When In3Al5N8 [Cm] is calculated with GGA-PBEsol, the ΔH_f is -0.89 eV atom⁻¹.
We ran revTPSS on ZnCdO2 [P4/mmm, tetragonal] (remark: doubtful: it includes the strain energy of another functional's geometry) and found that its ΔH_f is -1.07 eV atom⁻¹.
When TmFeSi3 [Cmmm] is calculated with GGA-PBE, the ΔH_f is -0.54 eV atom⁻¹.
When AgIn [R-3m] is calculated with PBE+D3 (remark: doubtful: it includes the strain energy of another functional's geometry), the ΔH_f is -0.02 eV atom⁻¹.
We ran rVV10 on Ni2Th [P6/mmm, hexagonal] and found that its ΔH_f is -0.46 eV atom⁻¹.
When AlGa7P2As6 [R3, rhombohedral] is calculated with LDA (remark: doubtful: it includes the strain energy of another functional's geometry), the ΔH_f is -0.23 eV atom⁻¹.
When ZnS [P63mc] (started as P63mc (form 1)) is calculated with GGA-PBEsol, the ΔH_f is -0.81 eV atom⁻¹. Experimentally, ZnS (phase not stated) has a formation enthalpy of -206 kJ/mol (298 K).
We ran rev-vdW-DF2 on Sn2TiSe6 [C2/m, monoclinic] and found that its ΔH_f is -0.56 eV atom⁻¹.
When SnGe3O8 [C2, monoclinic] is calculated with r²SCAN+rVV10 (remark: doubtful: it includes the strain energy of another functional's geometry), the ΔH_f is -1.73 eV atom⁻¹.
We ran GGA-PBE on ZnCd2Te3 [Imm2, orthorhombic] and found that its ΔH_f is -0.46 eV atom⁻¹.
When cubic NbC is calculated with r²SCAN, the ΔH_f is -0.70 eV atom⁻¹. Experiment gives it a formation enthalpy of -138.9 kJ/mol (298 K).
We ran RPBE+D3 on Mg2B2O5 [P-1, triclinic] (remark: doubtful: it includes the strain energy of another functional's geometry) and found that its ΔH_f is -2.56 eV atom⁻¹.
We ran r²SCAN on WMoS2Se2 [P-6m2] (remark: doubtful: it includes the strain energy of another functional's geometry) and found that its ΔH_f is -0.82 eV atom⁻¹.
When PtRb2F6 [P-3m1, trigonal] is calculated with SevenNet-0 (machine-learned potential), the ΔH_f is -2.12 eV atom⁻¹.
When Ni2NbTiSi4 [P2/m, monoclinic] is calculated with GGA-PBEsol (remark: doubtful: it includes the strain energy of another functional's geometry), the ΔH_f is -0.52 eV atom⁻¹.
We ran r²SCAN on stishovite (SiO2) (remark: doubtful: it includes the strain energy of another functional's geometry) and found that its ΔH_f is -2.92 eV atom⁻¹. Experimentally, SiO2 (P42/mnm) has a formation enthalpy of -874.4 kJ/mol (stishovite, 298 K).
When NbAl2BaO6 [R32, rhombohedral] is calculated with RPBE (remark: doubtful: it includes the strain energy of another functional's geometry), the ΔH_f is -2.48 eV atom⁻¹.
We ran revPBE on TiMoHf2 [Fm-3m] (remark: doubtful) and found that its ΔH_f is 0.06 eV atom⁻¹.
We ran r²SCAN on CsCl-type RbBr [Pm-3m] and found that its ΔH_f is -2.06 eV atom⁻¹. When RbBr (Fm-3m) is measured, the formation enthalpy is -95.9 kcal/mol (single crystal, 298 K).
We ran LDA on Pb3GeO4 [Cm, monoclinic] and found that its ΔH_f is -1.20 eV atom⁻¹.
When HfCrAgS4 [P2/m, monoclinic] is calculated with PET-OMat-S (machine-learned potential), the ΔH_f is -0.94 eV atom⁻¹.
We ran GGA-PBEsol on PtPdS2 [Pmm2, orthorhombic] and found that its ΔH_f is -0.43 eV atom⁻¹.
We ran AM05 on MoCr2O9 [P-3m1, trigonal] and found that its ΔH_f is -1.49 eV atom⁻¹.
When TaZr2HfSi4 [Pmm2, orthorhombic] is calculated with PET-OMat-S (machine-learned potential), the ΔH_f is -0.44 eV atom⁻¹.